Calculated properties

Calculations on V₂Ru₃Zn [P4/mmm] (-0.8% uniaxial strain along [001]) with hybrid DFT (HSE06) yield a ΔE vs. the undeformed cell of 0.809 meV/atom and a uniaxial tensile stress (negative in compression) of -2.326 GPa. Calculations on Ga₂NAs [P3m1] (+1% biaxial strain in the (11-20) plane) with DFT-LDA yield a ΔE vs. the undeformed cell of 1.601 meV/atom and an average of the two in-plane principal stresses (tension taken as positive) of 1.707 GPa. With AM05, we obtain for 2H delafossite YCuO₂ (+1% biaxial strain in the (0001) plane) a ΔE vs. the undeformed cell of 1.811 meV/atom and an average of the two in-plane principal stresses (tension taken as positive) of 1.893 GPa. Calculations on CdAlAsSe [R3m] (-3% biaxial strain in the (0001) plane, other dimensions held) with DFT (PBEsol) yield a ΔE vs. the undeformed cell of 21.32 meV/atom and an average of the two in-plane principal stresses (tension taken as positive) of -4.780 GPa. With r²SCAN+rVV10, we obtain for ZrS2 [R-3m] (+3% biaxial strain in the (0001) plane) a ΔE vs. the undeformed cell of 19.65 meV/atom and an average of the two in-plane principal stresses (tension taken as positive) of 4.361 GPa. With hybrid DFT (HSE06), we obtain for Fe₂CrCSn [P4/mmm] (+1.5% uniaxial strain along [001]) (remark: doubtful) a ΔE vs. the undeformed cell of 1.244 meV/atom and a uniaxial tensile stress (negative in compression) of 1.446 GPa. With BEEF-vdW, we obtain for SnGeSe₄ [C2/m] (+1.5% biaxial strain in the (100) plane, other dimensions held) a ΔE vs. the undeformed cell of 4.176 meV/atom and an average of the two in-plane principal stresses (tension taken as positive) of 1.600 GPa. With MACE-MPA-0 (machine-learned potential), we obtain for cubic Na₃Sb (-1% uniaxial strain along [001]) a ΔE vs. the undeformed cell of 0.040 meV/atom and a uniaxial tensile stress (negative in compression) of -0.049 GPa. With GAM, we obtain for CdHg₃STe₃ [Amm2] (-0.8% biaxial strain in the (001) plane) a ΔE vs. the undeformed cell of 0.641 meV/atom and an average of the two in-plane principal stresses (tension taken as positive) of -0.278 GPa. Calculations on Ga₈TeSe₇ [P3m1] (+1.5% uniaxial strain along [11-20], other dimensions held) with rVV10 yield a ΔE vs. the undeformed cell of 1.469 meV/atom and a uniaxial tensile stress (negative in compression) of 1.160 GPa. Calculations on GaAl₂N₃ [Imm2] (+2% biaxial strain in the (001) plane, other dimensions held) with DFT (r2SCAN) yield a ΔE vs. the undeformed cell of 11.50 meV/atom and an average of the two in-plane principal stresses (tension taken as positive) of 8.507 GPa. Calculations on Sc₂AlN₃ [P3̄m1] (+1.6% biaxial strain in the (0001) plane) with DFT (PBEsol) yield a ΔE vs. the undeformed cell of 8.373 meV/atom and an average of the two in-plane principal stresses (tension taken as positive) of 8.102 GPa. Calculations on AgAlS₂ [R3̄m] (-3.6% uniaxial strain along [1-100]) with DFT (r2SCAN) yield a ΔE vs. the undeformed cell of 7.944 meV/atom and a uniaxial tensile stress (negative in compression) of -3.439 GPa. With DFT-LDA, we obtain for NaIrTe₂ [P6₃/mmc] (+1.5% biaxial strain in the (0001) plane) a ΔE vs. the undeformed cell of 4.135 meV/atom and an average of the two in-plane principal stresses (tension taken as positive) of 1.734 GPa. Calculations on Fe₅NiGa₂ [I4/mmm] (-3% biaxial strain in the (100) plane, other dimensions held) with CHGNet 0.3.0 (machine-learned potential) yield a ΔE vs. the undeformed cell of 17.82 meV/atom and an average of the two in-plane principal stresses (tension taken as positive) of -8.405 GPa. With r²SCAN+D3(BJ), we obtain for HgZn3Se2Te2 [R3m] (+1% uniaxial strain along [1-100]) a ΔE vs. the undeformed cell of 0.489 meV/atom and a uniaxial tensile stress (negative in compression) of 0.591 GPa.